Crystal & Case & Functional & Remark & Result \\
\hline
bilayer of GaSe-type GaInS2 (S-In-Ga-S from the bottom) on GaSe with its upper layer shifted 5/12 of the cell's long diagonal from AbbA AccA stacking & sites lettered from the bottom, anions in capitals, strained to a common lattice, AbbA BaaB is at 1/3 & r2SCAN+rVV10 & not checked against measurements & E − E(AbbA BaaB) 8.10 meV per unit cell; perpendicular distance between facing atomic planes of neighbouring layers 3.266 angstrom; electrostatic potential offset between vacuum plateaus (top minus bottom) 330.2 mV \\
bilayer of GaSe-type In2SSe (S-In-In-Se from the bottom) on GaSe-type In2SSe (Se-In-In-S from the bottom) midway between AbbA BaaB and AbbA CbbC stacking & stacking listed bottom to top, anions in uppercase & optB86b-vdW & not checked against measurements; sensitive to the choice of valence shells & E − E(AbbA BaaB) 20.34 meV per unit cell; perpendicular distance between facing atomic planes of neighbouring layers 3.051 angstrom \\
bilayer of GaSe-type Ga2SSe (S-Ga-Ga-Se from the bottom) on GaSe with its upper layer shifted 5/12 of the cell's long diagonal from AbbA AccA stacking & sites lettered from the bottom, anions in capitals, strained to a common lattice, AbbA BaaB is at 1/3 & r2SCAN+rVV10 & not checked against measurements & E − E(AbbA BaaB) 7.80 meV per unit cell; perpendicular distance between facing atomic planes of neighbouring layers 3.315 angstrom; electrostatic potential offset between vacuum plateaus (top minus bottom) 208.0 mV \\
antiparallel bilayer of GaSe-type AlS on GaS in AbbA CbbC stacking & site order bottom to top, uppercase = anion, coherently strained layers & LDA & not checked against measurements & E − E(AbbA BaaB) 4.54 meV per unit cell; perpendicular distance between facing atomic planes of neighbouring layers 3.046 angstrom; electrostatic potential offset between vacuum plateaus (top minus bottom) 55.8 mV; interlayer shear mode of rigid layers 18.1 cm-1; LB mode frequency (rigid-layer approximation) 32.5 cm-1 \\